First-principles data

| Crystal | Symmetry | System | Method | Result |
|---|---|---|---|---|
| hexagonal Bi2FeY6 | P-62m | (0001) face | r2SCAN | surface energy 1.1 J m⁻² |
| triclinic Cd3Nb(H2PO3)8·4H2O | P1 | - | r2SCAN+rVV10 | K0 38 GPa |
| CaAg2Bi2 | Cmcm | (021) surface | r2SCAN | work function Φ 4.3 eV |
| Er3Pd2CuIn3 | P-62m | (20-21) surface | r2SCAN | surface energy 1.2 J m⁻² |